Computed values

With r²SCAN, we obtain for Sr₃AlTi₂O₉ (P3̄m1, No. 164) a free-carrier plasma frequency of 1.83 eV, a vF,rms of 2.31 ×10⁵ m/s, an interconnect figure of merit ρλ of 37.6 ×10⁻¹⁶ Ω m², a min. plasma freq. of 1.80 eV, an ωp,max of 1.84 eV and a ρλ along the most favorable axis of 37.3 ×10⁻¹⁶ Ω m².
With r²SCAN, we obtain for Ag4Zn3Al (P4/mmm) a free-carrier plasma frequency of 8.05 eV, a vF,rms of 13.4 ×10⁵ m/s, an interconnect figure of merit ρλ of 10.4 ×10⁻¹⁶ Ω m², a min. plasma freq. of 7.70 eV, an ωp,max of 8.22 eV and a ρλ along the most favorable axis of 9.92 ×10⁻¹⁶ Ω m².
With r²SCAN, we obtain for Sc₅Mg₅Ag₂ (C2/m, No. 12) a free-carrier plasma frequency of 2.94 eV, a vF,rms of 2.95 ×10⁵ m/s, an interconnect figure of merit ρλ of 19.0 ×10⁻¹⁶ Ω m², a min. plasma freq. of 2.83 eV, an ωp,max of 3.12 eV and a ρλ along the most favorable axis of 17.8 ×10⁻¹⁶ Ω m².
With r²SCAN, we obtain for Sr₂PdGa₃ (Pmm2, No. 25) a free-carrier plasma frequency of 4.21 eV, a vF,rms of 5.46 ×10⁵ m/s, an interconnect figure of merit ρλ of 17.5 ×10⁻¹⁶ Ω m², a min. plasma freq. of 3.43 eV, an ωp,max of 4.66 eV and a ρλ along the most favorable axis of 16.6 ×10⁻¹⁶ Ω m².
Calculations on CaY3Pt2 (Pmc21) with r²SCAN yield a free-carrier plasma frequency of 2.00 eV, a vF,rms of 1.99 ×10⁵ m/s, an interconnect figure of merit ρλ of 26.7 ×10⁻¹⁶ Ω m², a min. plasma freq. of 1.52 eV, an ωp,max of 2.63 eV and a ρλ along the most favorable axis of 15.5 ×10⁻¹⁶ Ω m².
With r²SCAN, we obtain for Ca₂Ag₃Au₄ (Fmmm, No. 69) a free-carrier plasma frequency of 4.66 eV, a vF,rms of 7.26 ×10⁵ m/s, an interconnect figure of merit ρλ of 17.6 ×10⁻¹⁶ Ω m², a min. plasma freq. of 4.43 eV, an ωp,max of 4.93 eV and a ρλ along the most favorable axis of 16.1 ×10⁻¹⁶ Ω m².
Calculations on Ti₃Co₂Sn₃ (P6̄2m, No. 189) with r²SCAN yield a free-carrier plasma frequency of 2.48 eV, a vF,rms of 2.49 ×10⁵ m/s, an interconnect figure of merit ρλ of 21.5 ×10⁻¹⁶ Ω m², a min. plasma freq. of 2.38 eV, an ωp,max of 2.68 eV and a ρλ along the most favorable axis of 15.7 ×10⁻¹⁶ Ω m².
Calculations on Mg₃Rh₂CuIn₃ (P6̄2m, No. 189) with r²SCAN yield a free-carrier plasma frequency of 4.97 eV, a vF,rms of 6.50 ×10⁵ m/s, an interconnect figure of merit ρλ of 13.8 ×10⁻¹⁶ Ω m², a min. plasma freq. of 4.67 eV, an ωp,max of 5.12 eV and a ρλ along the most favorable axis of 13.7 ×10⁻¹⁶ Ω m².